Simulation summary

At the PBE+D3(BJ) level, Sn3TiS2Se6 in P-3m1 shows a formation enthalpy of -0.57 eV atom⁻¹.
At the MACE-MPA-0 (machine-learned potential) level, lanthanum palladium bismuth antimonide (LaPdBiSb) in P4/nmm, #129 (remark: without LO-TO splitting) shows a top zone-centre optical mode of 133 cm-1.
At the MACE-MPA-0 (machine-learned potential) level, TiNbCSi in R3m, #160 (remark: without LO-TO splitting) shows a top zone-centre optical mode of 546 cm-1.
According to PBEsol, LaSc2S4I in P4/mmm, #123 has a conduction-band effective mass of 0.76 m₀.
According to MACE-MPA-0 (machine-learned potential), Fe6TeSe5 in R32, #155 (remark: doubtful: it relaxed to a cell whose proportions differ from the given one's by over 8%; without LO-TO splitting) has a top zone-centre optical mode of 217 cm-1.
At the PBEsol level, CsIF2 in R-3m shows a volume per atom of 26.3 Å³/atom.
According to r2SCAN, WCo3PtNi3 in P-4m2 (-1% uniaxial strain along [110]) has a net spin moment of 0.58 Bohr magnetons per atom.
According to PBEsol, SiGe3O8 in C2 has a volume per atom of 14.7 Å³/atom.
According to HSE06@PBE, Mg2SiGeN4 in Pc (+0.75% biaxial strain in the (010) plane) has a theoretical band gap of 4.75 eV.
According to PBE, InAlPAs in Pmm2 has a volume per atom of 24.8 Å³/atom.
At the r2SCAN level, palladium selenide (PdSe) in P42/m, #84 (remark: doubtful: it includes the strain energy of another functional's geometry) shows a formation enthalpy of -0.39 eV atom⁻¹.
At the rev-vdW-DF2 level, hafnium molybdenum selenide (HfMoSe4) in P-6m2, #187 (at 6 GPa) shows a volume per atom of 20.3 Å³/atom.
According to PBE, rock salt TiN (+1.6% uniaxial strain along [111]) has a theoretical band gap of 0.00 eV. Experimentally, unstrained TiN (rock-salt (B1), Fm-3m) has a band gap of 0 eV (a metal, no gap).
At the GW (G0W0@PBEsol) level, indium gallium aluminum nitride (In2GaAlN4) in P3m1, #156 (+0.5% biaxial strain in the (0001) plane) shows a theoretical minimum direct energy gap of 1.141 eV.
At the PBE level, tetragonal perovskite PbTiO3 (remark: doubtful: it relaxed to a cell whose proportions differ from the given one's by over 8%) shows a formation enthalpy of -2.32 eV atom⁻¹. When it is measured, the formation enthalpy is -1198.7 kJ/mol (macedonite, 298.15 K).
According to WC, MgGeN2 in P3m1, #156 (at 6 GPa) has a volume per atom of 11.6 Å³/atom.